DFT results

formula & space group & system & method & result \\
\hline
tetragonal silver cadmium gallium sulfide (AgCd$_{2}$GaS$_{4}$) & I$\bar{4}$2m & - & r2SCAN & lowest zone-centre optic mode frequency (negative when imaginary) 42.04 cm⁻¹; κ$_{l}$,avg (300 K) 2.631 W/(m K); 300 K lattice thermal conductivity (LTC) transverse to the c axis 2.683 W/(m K); average κ$_{L}$ at 300 K (isotopically pure) 2.653 W/(m K) \\
CaPtZn2 & P4/mmm & - & r2SCAN & lowest zone-centre optic mode frequency (negative when imaginary) -46.76 cm⁻¹ \\
tetragonal intermetallic NiAg$_{4}$Al$_{5}$ & P4/mmm & - & PBEsol & lowest zone-centre optic mode frequency (negative when imaginary) 28.34 cm⁻¹ \\
trigonal lithium barium oxide (Li$_{2}$BaO$_{2}$) & P$\bar{3}$m1 & - & BEEF-vdW & lowest zone-centre optic mode frequency (negative when imaginary) 133.6 cm⁻¹ \\
rhombohedral C1 N1 Nb1 V1 & R$\bar{3}$m & - & SevenNet-l3i5 (machine-learned potential) & lowest zone-centre optic mode frequency (negative when imaginary) -174.5 cm⁻¹ \\
orthorhombic C1 La2 P3 & Imm2 & on the lattice of La2B3C & PET-OMAD-S (machine-learned potential) & lowest zone-centre optic mode frequency (negative when imaginary) -445.2 cm⁻¹ \\
VNb6In & Pm-3 & - & SOGGA11 & lowest zone-centre optic mode frequency (negative when imaginary) 92.35 cm⁻¹ \\
tetragonal molybdenum tungsten boride (Mo$_{2}$WB$_{2}$) & P4/mbm & - & PBEsol & lowest zone-centre optic mode frequency (negative when imaginary) 150.0 cm⁻¹; phonon resistivity ρ$_{ph}$ perpendicular to c at T = 300 K 18.82 uOhm cm; 300 K lattice-scattering resistivity along c 28.31 uOhm cm; e-ph coupling constant 0.668; electron mean free path at 300 K 4.563 nm \\
hexagonal intermetallic Hf$_{2}$Al & P$\bar{6}$2m & on the lattice of Ti2Al & r2SCAN & lowest zone-centre optic mode frequency (negative when imaginary) 120.0 cm⁻¹ \\
rhombohedral ordered In$_{0.5}$Ga$_{0.5}$S & R3m & +0.5% uniaxial strain along [0001] & rVV10 & lowest zone-centre optic mode frequency (negative when imaginary) 21.56 cm⁻¹ \\
monoclinic ordered In$_{0.2}$Ga$_{0.6}$Al$_{0.2}$As$_{0.4}$Sb$_{0.6}$ & Cm & at 1.5 GPa & PBEsol & lowest zone-centre optic mode frequency (negative when imaginary) 34.31 cm⁻¹ \\
tetragonal lanthanum molybdenum tin carbide (LaMo$_{2}$Sn$_{2}$C) & P4/mmm & - & r2SCAN & lowest zone-centre optic mode frequency (negative when imaginary) 38.07 cm⁻¹ \\
trigonal C6 Mo1 Si4 V1 & P3m1 & - & PET-OMat-S (machine-learned potential) & lowest zone-centre optic mode frequency (negative when imaginary) 79.42 cm⁻¹ \\
tetragonal vanadium gallium germanide (V$_{4}$GaGe) & P4/mmm & -1% biaxial strain in the (001) plane & HSE06 & lowest zone-centre optic mode frequency (negative when imaginary) 139.6 cm⁻¹ \\
tetragonal cesium gold chloride (Cs$_{3}$AuCl$_{2}$) & I4/mmm & - & PBEsol & lowest zone-centre optic mode frequency (negative when imaginary) 18.93 cm⁻¹; relative permittivity ε$_{r}$ (electronic contribution, averaged over directions) 3.038; n$_{avg}$ (long-wavelength limit, mean over directions) 1.743; linear birefringence (e-ray index minus o-ray index) -0.058 \\
cubic ordered Hf$_{0.25}$Zr$_{0.75}$P & Pm$\bar{3}$m & - & HSE06 & lowest zone-centre optic mode frequency (negative when imaginary) 94.06 cm⁻¹ \\